MnSb2O4 [P42/mbc], (210) surface, 2 O (out of SbO2) termination above Sb (out of SbO2), Sb (out of SbO), O, O (out of SbO) and 2 Mn, from the bulk band edges / r2SCAN+U / electron affinity (EA) 3.77 eV
C12H8CoN2O6 [C2/c], (001) surface, C termination above HN, from the bulk band edges / HSE / electron affinity (EA) 3.82 eV
C24H20BNa [I-42m], (110) surface, H termination above C, from the bulk band edges / r2SCAN+rVV10 / electron affinity (EA) 1.53 eV
Ba2YTaO6 [Fm-3m], (100) surface, O termination above 2 Ba, from the bulk band edges / HSE / electron affinity (EA) -0.01 eV
Cu2MgSnTe4 [I-42m], (101) surface, half a layer of Mg termination above Te, from the bulk band edges / HSE / electron affinity (EA) 4.69 eV
MgSe [R3m], (01-12) surface, half a layer of Mg termination above Se and Se, from the bulk band edges / r2SCAN+rVV10 / electron affinity (EA) 3.37 eV
matlockite-type BaClF [P4/nmm], (001) surface, ending in Cl over Ba, from the bulk band edges / HSE / electron affinity (EA) 1.52 eV
BaAu2GeSe4 [I222], (010) surface, 2 Se termination above BaAu2Ge, from the bulk band edges / HSE / electron affinity (EA) 4.28 eV